Compound; Space group; System; Theory; EA [eV]
NaBiS2; Fdd2; (010) surface, 5.8 Å film; HSE06@PBE; 3.71